| Crystal | Symmetry | System | Theory | Remark | Result |
|---|---|---|---|---|---|
| Co3Rh3Pt2 | Pmm2 | - | MACE-MPA-0 (machine-learned potential) | - | bulk elastic modulus 232 GPa |
| Zr5Se4 | I4/m, no. 87 | +1% axial strain in the [110] direction | PET-MAD-S 1.6 (machine-learned potential) | - | total energy per atom referenced to zero strain 0.768 meV atom⁻¹; σ_uniaxial (tensile > 0) 1.100 GPa |
| Sn4TiSe8Te2 | P3m1, no. 156 | - | v2-sregTM | - | density of electronic states g(E) within roughly 0.4 eV on either side of the Fermi level 0.295 states/eV per atom |
| LaNiRuSi2 | P4/nmm, no. 129 | - | r²SCAN-L | doubtful: it includes the strain energy of another functional's geometry | heat of formation -0.8 eV/atom |
| PbMg4S3Se2 | Imm2, no. 44 | - | LDA | - | computed Eg 1.5 eV |
| AgCd2GaS4 | I-42m, no. 121 | - | PET-MAD-S 1.6+D3(BJ) (machine-learned potential) | - | elastic tensor component C44 23.80 GPa; Hill-averaged Poisson ratio 0.378; longitudinal sound speed in the polycrystalline material 4.262 km s⁻¹; transverse elastic wave velocity in the polycrystal 1.889 km s⁻¹; Debye temperature derived from elastic moduli 223.1 K |
| Ca3ScNSb2 | Immm, no. 71 | +1% axial strain in the [010] direction | HSE06 | - | maximum first-shell Ca–neighbour separation r_max 2.573 angstrom; mean strain normal to the load axis -0.155 % |
| AgNa2AsS4 | Pmn21, no. 31 | - | PBEsol | - | hole effective mass mh* harmonically averaged over directions 1.094 m_e |